Computed values

Calculations on neutral Mg on the Rh site (next to 2 In and 6 Mg) in orthorhombic Mg₂Rh₃In (Cmmm) (54-atom cell, from the pure elements) with hybrid DFT (HSE06) (remark: doubtful: it includes the strain energy of another functional's geometry) yield a formation energy E_f of 0.34 eV.
Calculations on a neutral C-on-Si antisite (site 2 of 2) in TiMoSi2C4 (P3m1) (32-atom cell) with DFT (LDA) yield a density of states within about 0.4 eV of the Fermi energy of 0.377 states/eV per atom.
Calculations on a (100)-oriented monoclinic Ti₄CO₅ surface (C2/m) (18.3 Å film) with hybrid DFT (HSE06) yield a work function Φ of 3.09 eV.
With DFT (PBEsol), we obtain for a (001)-oriented orthorhombic ScTi₃ surface (Pmmn) (10.4 Å film) a surface energy σ of 1.72 J/m^2.
Calculations on a (112̄0)-oriented rhombohedral InBiTe₂ surface (R3m) (8.8 Å film) with SevenNet-0 (machine-learned potential) yield a surface energy σ of 0.18 J/m^2.
Calculations on Bi on the Se site in rhombohedral Cu₃NbSeTe₃ (R3m) (1 in 4) with MACE-MPA-0 (machine-learned potential) yield a substitution energy of 2.06 eV.
Calculations on a neutral Pd vacancy in rhombohedral Sr₂PdAl (R3m) (28-atom cell, from the pure elements) with hybrid DFT (HSE06) (remark: doubtful: it includes the strain energy of another functional's geometry) yield a formation energy E_f of 2.46 eV.
With r2SCAN+D3(BJ)-ATM, we obtain for a (101̄1)-oriented rhombohedral Rh₃Al₄ surface (R3̄m) (10.7 Å film) a work function Φ of 4.17 eV.
Calculations on a neutral Pd vacancy in cubic CdPd₃O₄ (Pm3̄n) (32-atom cell) with hybrid DFT (HSE06) yield a density of states within about 0.4 eV of the Fermi energy of 0.189 states/eV per atom.
With BEEF-vdW, we obtain for a (110)-oriented cubic RuCuAl₂ surface (Fm3̄m) (4.2 Å film) a density of states within about 0.2 eV of the Fermi energy of 0.552 states/eV per atom.
With MACE-MPA-0+D3(BJ) (machine-learned potential), we obtain for a (010)-oriented monoclinic In₄GaAs₄Sb surface (Cm) (6.5 Å film) a surface energy σ of 0.65 J/m^2.
With DFT (PBEsol), we obtain for orthorhombic SrCuZn₃ (Cmcm) an atomic volume of 18.9 Å³ per atom.
Calculations on the (001) surface of Y2Pt6Si (C2/m) (11.7 Å film) with r2SCAN+SOC yield a density of states within about 0.2 eV of the Fermi energy of 0.396 states/eV per atom.
With DFT (r2SCAN), we obtain for trigonal Y₃Sb₂S (P3̄m1) a formation energy from the elements of -1.67 eV per atom.
With HISS, we obtain for a neutral Cu vacancy in MgCu6O8 (Fm-3m) (30-atom cell) a density of states within about 0.4 eV of the Fermi energy of 0.321 states/eV per atom.
With hybrid DFT (HSE06), we obtain for Cu on the Sc site (site 2 of 3) in B-type scandium oxide (1 in 12) a cell length a of 13.27 angstrom, a cell parameter along the b axis of 3.197 angstrom, a length of lattice vector c of 7.931 angstrom and a volumetric strain based on volume per atom of 0.107 %.
With DFT (r2SCAN), we obtain for neutral Cu on the Ni site in orthorhombic Co₂NiCuAl₄ (Amm2) (32-atom cell, from the pure elements) a formation energy E_f of 0.83 eV.
Calculations on a (100)-oriented tetragonal Ti₄N₃ surface (I4/mmm) (10.4 Å film) with DFT (r2SCAN) yield a work function Φ of 2.97 eV.
With rev-vdW-DF2, we obtain for a (110)-oriented tetragonal WSi surface (P4/nmm) (11.2 Å film) (remark: doubtful: it includes the strain energy of another functional's geometry) a surface energy σ of 2.62 J/m^2.
With EAM (force field), we obtain for a (101̄0)-oriented hexagonal Ni₅Al surface (P6̄2m) (14.9 Å film) a surface energy σ of 2.13 J/m^2.
With OFR2, we obtain for MoNi2Si3 (Pmc21) a density of states within about 0.4 eV of the Fermi energy of 0.263 states/eV per atom.
Calculations on monoclinic Zn₃Ta₂O₈ (C2/c) with SevenNet-l3i5 (machine-learned potential) yield a formation energy from the elements of -2.20 eV per atom.
Calculations on tetragonal Na₃CrO₄ (I4̄2m) with DFT (PBEsol) yield a total magnetic moment per atom of 0.12 μ_B/atom.
Calculations on monoclinic LaScTa₂O₈ (P2) with MS1 yield an electron band mass of 2.52 m₀.
Calculations on a (010)-oriented monoclinic Cs₂SiH₂F₄ surface (C2/m) (8.8 Å film) with optB88-vdW yield an E_vac − E_VBM of 5.97 eV.
With HISS, we obtain for a (112̄0)-oriented hexagonal IrRhZn₄Si₂ surface (P6̄m2) (10.1 Å film) a density of states within about 0.2 eV of the Fermi energy of 0.220 states/eV per atom.
With r2SCAN+D3(BJ), we obtain for a sheet of PdNb2S3Se3 (Cm) (2 layers) a ⟨dNN⟩ of 2.443 angstrom, a thickness t measured between outermost atomic centres of 9.818 angstrom and a mean interlayer distance of 6.075 angstrom.
Calculations on Pd on the Co site in tetragonal TaCoAl₅ (P4/mmm) (1 in 4) with DFT (LDA) yield a density of states within about 0.4 eV of the Fermi energy of 0.499 states/eV per atom.
Calculations on Rh3Al2Pt22 (P1) (close pair) with optPBE-vdW (remark: doubtful: it includes the strain energy of another functional's geometry) yield a pairwise interaction energy ΔE_int (positive = repulsive) of 0.177 eV.
Calculations on a neutral Ba vacancy in Ba3Co4Ge4 (I-43m) (33-atom cell, from the pure elements) with SOGGA (remark: doubtful: it includes the strain energy of another functional's geometry) yield a formation energy E_f of 2.80 eV.
With vdW-DF3-opt1, we obtain for the (101) surface of Ca5Mg4Y (P4/mmm) (15.2 Å film) (remark: doubtful: it includes the strain energy of another functional's geometry) a surface energy σ of 0.76 J/m^2.
Calculations on monoclinic InSbS (Cm) with r2SCAN+D3(BJ) yield a harmonic mean of the directional hole effective masses of 0.498 m₀.